DFT results

## amorphous form of InGaZnO4, Zn atom (bonded to 4 O; 3.68 Å from the defect) at interstitial H (charge -1; as a hydroxyl; nearest metals Ga at 2.6 Å, Ga at 2.7 Å, In at 2.9 Å, Ga at 3.0 Å and Ga at 3.4 Å)
r²SCAN results
remark: not checked against measurements; a learned potential made the glass; metals trap two of the electrons, and in HSE06 such forms are almost never as stable as charge +1; includes a lasting rearrangement of the glass; without the cell's charged background, about 0.2 eV higher per unit of positive charge; with the core hole its sign may differ
initial-state Zn 1s core-level shift (CLS) from the mean Zn binding energy in the defect-free film: -0.47 eV
defect-induced initial-state shift in the Zn 1s binding energy of the same atom: -0.36 eV

## monoclinic HfO2, Ba_Hf, charge -1, spin 1/2, about C1 symmetry, nucleus: Hf with 7 O at 2.02 to 2.32 Å, 2.12 Å from the atom with the most spin
HSE results
remark: this charge is never the stable one; the isotropic part lacks core polarization
¹⁷⁷Hf Fermi contact hyperfine interaction: -5.50 MHz
¹⁷⁷Hf anisotropic hyperfine parameter b (A∥ = a + 2b): 1.56 MHz

## bixbyite In2O3 (Ia-3, no. 206), Ir_In, 6-coordinate In site, mean In–O bond length 2.18 Å, spin-only moments 3 μB (charge +3) and 2 μB (charge +2)
HSE results
remark: from an extrapolated curve; such barriers missed their lab check, and real ones can be far lower
classical barrier to electron trapping by the defect in charge state +3, from configuration-coordinate curves: 1.11 eV

## amorphous In-Ga-Zn oxide (In:Ga:Zn = 1:4:1), Ga atom (bonded to 5 O; 3.82 Å from the defect) at an O vacancy holding one H (charge +1; as H on metal; the missing O was bonded to 1 In and 3 Ga; nearest metals Ga at 1.9 Å, Ga at 2.1 Å, Ga at 2.5 Å, In at 2.5 Å and Ga at 3.2 Å)
r²SCAN results
remark: not checked against measurements; a learned potential made the glass; without the cell's charged background, about 0.2 eV higher per unit of positive charge; with the core hole its sign may differ
initial-state Ga 1s core-level shift (CLS) from the mean Ga binding energy in the defect-free film: -0.03 eV
defect-induced initial-state shift in the Ga 1s binding energy of the same atom: 0.05 eV

## hydrogen transfer to the surface (SiHCl3* → SiCl3* + H*) on tetragonal MoSi2(112) with Si termination and an initial Si adatom density of 16.9 nm⁻², in-plane cell area 1.24 nm²
harmonic transition-state theory on RPBE//rev-vdW-DF2 results
remark: the surface itself rearranges; the layer rearranges into a lower form than its reference; the layer has a lower arrangement that the search missed; counts from the reactant's rearranged layer; may be too fast, as any rise to the separated fragments isn't counted; the reactant is unbound in this method, so this means little
log₁₀ of the forward rate constant k_f (s⁻¹) at 200 °C: 7.2
log₁₀ of the forward rate constant k_f (s⁻¹) at 300 °C: 8.1
log₁₀ of the forward rate constant k_f (s⁻¹) at 400 °C: 8.8

## theta-Al2O3 (C2/m), interstitial H next to interstitial H, charge -1, spin 1/2, about C1 symmetry, nucleus: O with 3 Al at 1.77 to 1.88 Å, 2.26 Å from the atom with the most spin
r2SCAN on HSE06 geometries results
remark: this charge is never the stable one; in a test radical the isotropic part was over 25% off the all-electron value
isotropic ¹⁷O HFCC: -38.4 MHz
uniaxial hyperfine constant b of the oxygen-17 nucleus (A∥ = a + 2b): -6.85 MHz

## silicon dangling bond back-bonded to three oxygen atoms near the interface of SiO2 with Si(110), 4.3 Å into the amorphous SiO2 from interface 2, total charge 0, reaction: Si-H + HCl → Si-Cl + H2
HISS results
remark: one path at one site in one model; not checked against measurements
E(TS) w.r.t. isolated passivated site (q = 0) + gas-phase HCl: 2.35 eV
final-state energy relative to the isolated neutral passivated site and gas-phase HCl: -0.36 eV
ΔE_rxn (separated reactants → separated products): -0.48 eV

## C (Fd-3m), S on C's site, charge +1, spin 1/2, about C3v symmetry, nucleus: C with 4 C at 1.53 to 1.56 Å, 2.45 Å from the atom with the most spin, mean of 3 alike
HSE results
isotropic ¹³C hyperfine coupling constant: 39.3 MHz
dipolar ¹³C hyperfine coupling constant T (A∥ = a_iso + 2T): 1.16 MHz
site spin magnetisation (Voronoi-cell integration): 0.027 electrons
PAW-sphere s spin population of the atom: 0.005 electrons
p-projected spin magnetization within the atom's PAW sphere: 0.002 electrons

## diffusion of the pair of substitutional Al and a vacancy on Si sites along the (131) twin boundary in C54 TiSi2, axes ordered a < b < c
r²SCAN results
remark: not checked against measurements
defect segregation energy, E_seg, from the TiSi2 bulk to the boundary (negative for attraction): -1.48 eV

## SiO2/Si0.75Ge0.25(110) stack with the Si0.75Ge0.25 coherently strained to silicon, Si atom (bonded to 3 O at 1.62 to 1.64 Å and 1 Si at 2.41 Å; 1.3 Å from the defect's centre; 2.6 Å into the amorphous SiO2 from the interface) at an O vacancy (charge 0; 3.4 Å into the amorphous SiO2 from the interface) in a stack
PBEsol ΔSCF on HSE06 geometries results
remark: atoms' shifts narrowly missed their lab check; one small model of the interface; the frozen core made Si's shifts 12% too large in test molecules; includes this model's interface dipole
Si 2p XPS chemical shift relative to the average binding energy inside defect-free Si0.75Ge0.25: 2.83 eV
Si 2p binding energy shift due to initial-state effects, relative to the line averaged over the Si0.75Ge0.25 interior before the defect is introduced: 1.18 eV
Si 2p core-level shift due to final-state screening, measured from the interior average of the Si0.75Ge0.25 with the defect absent: 1.65 eV

## β-Si3N4(0001) termination carrying 6.0 NH2 + 6.0 NH per nm², O atom (in a molecule with no bond to the surface; bonded to C; accepting an H bond from N, accepting an H bond from O) of intact adsorbed 2,2,6,6-tetramethyl-3,5-heptanedione (enol), surface coverage 0.67 nm⁻²
HSE06 ΔSCF on r2SCAN+rVV10 geometries results
remark: its lab check passed, but had no case like this; less sure, as electrons probably drifted into a level that the hole pulls down
O 1s core ionization energy (relative to the vacuum level of the surface with no adsorbate, calibrated using one experimental peak): 536.28 eV

## Sr4Ti3O10 in the Ruddlesden-Popper structure with 1 substitutional Ba on the Sr sublattice per 2-formula-unit cell, stress-free, space group Amm2, the ideal Ruddlesden-Popper cell's axes a ≤ b
PBEsol on r2SCAN+rVV10 geometries results
remark: this method missed its lab check
high-frequency dielectric constant along a: 5.80
b-axis optical permittivity: 5.80
optical permittivity ε_∞ along c: 5.54